Ta₂NbRu₉ (space group Cmmm)
functional: r²SCAN
density of states within about 0.4 eV of the Fermi energy: 1.057 states/eV per atom